Compound & Case & Functional & Computed energy gap [eV] \\
\hline
BiSbSeTe₂ & two-dimensional structure, uniaxial strain of +3.2% in the sheet plane, transverse to the shortest primitive vector, no Poisson relaxation & GGA-PBEsol & 0.4 \\